Simulation summary

crystal & space group & theory & result \\
\hline
LaMgPdCu & R3m & r2SCAN & imaginary dielectric function ε2 (interband only) at 0.5 eV 43; imaginary dielectric function ε2 (interband only) at 0.75 eV 30; imaginary dielectric function ε2 (interband only) at 1 eV 27; imaginary dielectric function ε2 (interband only) at 1.25 eV 23; imaginary dielectric function ε2 (interband only) at 1.5 eV 17; imaginary dielectric function ε2 (interband only) at 2 eV 11 \\
ZrTi2Pd9 & P4/mmm & r2SCAN & imaginary dielectric function ε2 (interband only) at 0.5 eV 16; imaginary dielectric function ε2 (interband only) at 0.75 eV 15; imaginary dielectric function ε2 (interband only) at 1 eV 21; imaginary dielectric function ε2 (interband only) at 1.25 eV 27; imaginary dielectric function ε2 (interband only) at 1.5 eV 43; imaginary dielectric function ε2 (interband only) at 2 eV 50 \\
Bi5Se8 & F-43m & r²SCAN+rVV10 & imaginary dielectric function ε2 (interband only) at 3 eV 20; imaginary dielectric function ε2 (interband only) at 5 eV 11 \\
TiVN & P21/c & r2SCAN & imaginary dielectric function ε2 (interband only) at 0.5 eV 62; imaginary dielectric function ε2 (interband only) at 0.75 eV 50; imaginary dielectric function ε2 (interband only) at 1 eV 41; imaginary dielectric function ε2 (interband only) at 1.25 eV 33; imaginary dielectric function ε2 (interband only) at 1.5 eV 28; imaginary dielectric function ε2 (interband only) at 2 eV 24 \\
Ta3Rh4Pd & Pmma & r2SCAN & imaginary dielectric function ε2 (interband only) at 0.5 eV 106; imaginary dielectric function ε2 (interband only) at 0.75 eV 88; imaginary dielectric function ε2 (interband only) at 1 eV 51; imaginary dielectric function ε2 (interband only) at 1.25 eV 42; imaginary dielectric function ε2 (interband only) at 1.5 eV 32; imaginary dielectric function ε2 (interband only) at 2 eV 28 \\
HfZr3N & Pm-3m & r2SCAN & imaginary dielectric function ε2 (interband only) at 3 eV 18; imaginary dielectric function ε2 (interband only) at 5 eV 6.9 \\
BaRh3Ga2 & P6/mmm & r2SCAN & imaginary dielectric function ε2 (interband only) at 0.5 eV 12; imaginary dielectric function ε2 (interband only) at 0.75 eV 29; imaginary dielectric function ε2 (interband only) at 1 eV 45; imaginary dielectric function ε2 (interband only) at 1.25 eV 29; imaginary dielectric function ε2 (interband only) at 1.5 eV 16; imaginary dielectric function ε2 (interband only) at 2 eV 10 \\
TaPtCu & P-6m2 & r2SCAN & imaginary dielectric function ε2 (interband only) at 0.5 eV 37; imaginary dielectric function ε2 (interband only) at 0.75 eV 25; imaginary dielectric function ε2 (interband only) at 1 eV 18; imaginary dielectric function ε2 (interband only) at 1.25 eV 17; imaginary dielectric function ε2 (interband only) at 1.5 eV 13; imaginary dielectric function ε2 (interband only) at 2 eV 17 \\
Mg4NiSn & Immm & r2SCAN & imaginary dielectric function ε2 (interband only) at 3 eV 15; imaginary dielectric function ε2 (interband only) at 5 eV 2.8 \\
BaInSn3 & Cmcm & r2SCAN & imaginary dielectric function ε2 (interband only) at 3 eV 15; imaginary dielectric function ε2 (interband only) at 5 eV 5.2 \\
IrGa2 & Cmcm & r2SCAN & imaginary dielectric function ε2 (interband only) at 3 eV 15; imaginary dielectric function ε2 (interband only) at 5 eV 13 \\
Ir2ZnIn & Fm-3m & r2SCAN & imaginary dielectric function ε2 (interband only) at 3 eV 11; imaginary dielectric function ε2 (interband only) at 5 eV 4.9 \\